Computed values

ordered Mg₀.₇₅Cd₀.₂₅Se (space group P4̄3m) | HSE06 hybrid DFT (remark: doubtful: it includes the strain energy of another functional's geometry) | energy of mixing from MgSe and CdSe in the F-43m structure: 0.323 meV/atom